Task: estimate the ωB97M-V/SMD//B3LYP-D4 result for the intermediate in the aqueous cleavage of the Si-C bond of SiF3-CH2SiH3 (a cluster model of SiC or SiCO) by F⁻ with NH4⁺ (3 further explicit waters, etchant at 1 mol/L, its parts already together, associative path; at this point: adduct).
Answer: Wiberg bond index of the Si–C bond to the leaving group 0.70, q_IAO(central Si) 1.89 e, leaving-carbon IAO charge -1.11 e and Wiberg bond index of the newly formed Si–O bond 0.32

Q: What does ωB97M-V/SMD//B3LYP-D4 give for the first transition state in the aqueous cleavage of the Si-C bond of Si(OH)3-CF3 (a cluster model of a low-k film, as made or after a plasma) by water (3 further explicit waters, in pure water, associative path; at this point: Si-O forms)?
A: The Wiberg bond index of the Si–C bond to the leaving group is 0.66, the q_IAO(central Si) is 1.75 e, the leaving-carbon IAO charge is 0.57 e and the WBI(Si–O, forming) is 0.18.

Q: What does ωB97M-V/SMD//B3LYP-D4 give for the first transition state in the aqueous cleavage of the Si-C bond of SiF3-CH2OH (a cluster model of a low-k film, as made or after a plasma) by acid hydrolysis with H3O⁺ (3 further explicit waters, etchant at 1 mol/L, associative path; at this point: Si-O forms and 2 H transfers)?
A: The Wiberg bond index of the Si–C bond to the leaving group is 0.74, the q_IAO(central Si) is 1.94 e, the leaving-carbon IAO charge is -0.50 e and the WBI(Si–O, forming) is 0.40.

Task: estimate the ωB97M-V/SMD//B3LYP-D4 result for the intermediate in the aqueous cleavage of the Si-C bond of SiF3-CH2Cl (a cluster model of a low-k film, as made or after a plasma) by acid hydrolysis with H3O⁺ (3 further explicit waters, etchant at 1 mol/L, associative path; at this point: adduct).
Answer: Wiberg bond index of the Si–C bond to the leaving group 0.73, q_IAO(central Si) 1.93 e, leaving-carbon IAO charge -0.71 e and Wiberg bond index of the newly formed Si–O bond 0.65

Task: estimate the ωB97M-V/SMD//B3LYP-D4 result for the first transition state in the aqueous cleavage of the Si-C bond of Si(OSiH3)(OH)2-CH3 (a cluster model of a low-k organosilicate) by HF with H3O⁺ (3 further explicit waters, etchant at 1 mol/L, its parts already together, associative path; at this point: Si-F forms and H transfer).
Answer: Wiberg bond index of the Si–C bond to the leaving group 0.82, q_IAO(central Si) 1.83 e, leaving-carbon IAO charge -0.93 e and WBI(Si–F, forming) 0.18